Crystal & Symmetry & Case & Method & Remark & Work function [eV] \\
\hline
Au5In2Sb2 & P-3m1 & (11-20) surface, 6.1 Å film & HISS & doubtful: the cell's symmetry or starting geometry may have kept it from a lower structure & 4.8 \\
Mg$_{5}$La$_{4}$Y(101) surface & #123 & 11.4 Å thick film & hybrid DFT (HSE06) & - & 2.9 \\
MgScAu$_{2}$(110) surface & #225 & 11.7 Å thick film & DFT (r2SCAN) & - & 3.9 \\
Ni$_{5}$Si(10$\bar{1}$0) surface & #189 & 11.0 Å thick film & r²SCAN+rVV10 & - & 4.7 \\
ZrTiC$_{2}$(11$\bar{2}$0) surface & #166 & 9.5 Å thick film & HSE12 & - & 3.5 \\
SrZnIn2Sn & I4mm & (100) surface, 9.5 Å film & BEEF-vdW & - & 4.0 \\
TiIr & - & (010) film, about 8 Å thick ({110} on the underlying tetragonal axes) & DFT (r2SCAN) & - & 4.4 \\
InGeGaTe$_{3}$(11$\bar{2}$0) surface & #156 & 8.4 Å thick film & MS1 & - & 4.5 \\
Ba$_{3}$In$_{2}$Ge$_{4}$(110) surface & #12 & 8.4 Å thick film & DFT (LDA) & - & 2.9 \\
Ru$_{4}$FeGa$_{5}$(101) surface & #123 & 11.7 Å thick film & DFT (r2SCAN) & doubtful & 4.1 \\
InGa4Bi & - & (11-20) film, about 7 Å thick, with Sn for the outermost Ga & DFT (LDA) & - & 4.0 \\
In3Se4 & - & neutral In vacancy (6-fold site) in a sheet, 28-atom cell & SCAN+rVV10 & doubtful & 5.8 \\
SrMgAg & - & film with its surfaces parallel to the (100) planes, ~9 Å thick, indexed on the ordered crystal's axes, outermost Ag replaced by Hg & hybrid DFT (HSE06) & - & 3.0 \\
copper dioxide & #166 & free-standing 2D crystal, number of layers: 1 & r²SCAN+D4 & - & 7.8 \\
VRuCoGa & F-43m & (110) surface, 6.2 Å film & DFT (r2SCAN) & doubtful & 4.7 \\
BaSrAl$_{2}$(110) surface & #63 & 8.8 Å thick film & hybrid DFT (HSE06) & - & 2.8 \\
BaLa$_{2}$Zn$_{3}$(110) surface & #123 & 8.0 Å thick film & optB88-vdW & - & 1.8 \\
Nb6Mo5Ru & Immm & (001) surface, 13.5 Å film & DFT (r2SCAN) & - & 4.5 \\
Pd$_{5}$SnSe$_{2}$ & #139 & free-standing 2D crystal, 2L & HSEsol & - & 5.1 \\
NbAu$_{4}$ & - & film with its surfaces parallel to the (0001) planes, approximately 12 Å thick, {111} in cubic notation, with mercury replacing the outermost gold & PBEsol+SOC & - & 4.4 \\
SrGa$_{2}$Al(001) surface & #62 & 17.2 Å thick film & DFT (PBEsol) & - & 3.6 \\
CaLa$_{2}$Pd(110) surface & #62 & 9.0 Å thick film & DFT (r2SCAN) & - & 2.7 \\
Sr2N2F & C2/c & (010) surface, 4.2 Å film & DFT (PBEsol) & - & 2.1 \\
Y$_{3}$Cu$_{2}$Al(110) surface & #123 & 4.9 Å thick film & DFT (r2SCAN) & - & 3.2 \\